Calculated properties

Within r2SCAN+rVV10 with HSE06 band edges, rhombohedral Ba2PCl(01-12) on orthorhombic BiF3(101), fit 2 is found to have a valence band offset (Ba2PCl relative to BiF3) of 5.66 eV. Gd3Si5 on AlSb(110) was studied in r2SCAN, where its interfacial energy γ equals 0.0505 J/m^2.